DFT results

FeB-type titanium monosilicide (Pnma) was studied in PBE, where its electronic density of states near the Fermi level (within about 0.4 eV) equals 0.399 states/eV per atom.
Within PBEsol, phosphorus replacing nitrogen (next to 3 Ta and 3 W) in monoclinic W2TaCN2 (Cm) (25% P substitution) is found to have an electronic density of states near the Fermi level (within about 0.4 eV) of 0.281 states/eV per atom.
C54 titanium disilicide (Fddd) ((001) biaxial strain, ε∥ = +2.4%) was studied in r2SCAN, where its electronic density of states near the Fermi level (within about 0.4 eV) equals 0.342 states/eV per atom.
CaCu5-type Cu5La (P6/mmm) was studied in SCAN, where its electronic density of states near the Fermi level (within about 0.4 eV) equals 0.582 states/eV per atom.
Within AM05, niobium replacing tellurium in trirutile iron(III) tellurate (substitution level 1/4) (remark: not the ground state) is found to have an electronic density of states near the Fermi level (within about 0.4 eV) of 0.563 states/eV per atom, a degree of spin polarisation around EF of -58.40 %, a net spin magnetic moment per cell of 25.17 μ_B and a largest atomic spin magnetic moment of 3.665 μ_B.
Tantalum replacing vanadium in a sheet of VTeSe (25% Ta substitution) was studied in LDA (VWN), where its electronic density of states near the Fermi level (within about 0.4 eV) equals 0.759 states/eV per atom, its degree of spin polarisation around EF equals -4.77 %, its net spin magnetic moment per cell equals 2.137 μ_B and its largest atomic spin magnetic moment equals 0.524 μ_B.
Within PBE, arsenic replacing carbon (next to 4 Si) in trigonal WSiC2 (P3m1) ((0001) biaxial strain ε∥ = -0.5% (ordered-cell indexing), 1 of 16 sublattice sites) is found to have an electronic density of states near the Fermi level (within about 0.4 eV) of 0.317 states/eV per atom.
tetragonal Ni6FeMn (P4/mmm) was studied in PBEsol, where its electronic density of states near the Fermi level (within about 0.4 eV) equals 0.815 states/eV per atom, its degree of spin polarisation around EF equals -21.91 % and its largest atomic spin magnetic moment equals 3.127 μ_B.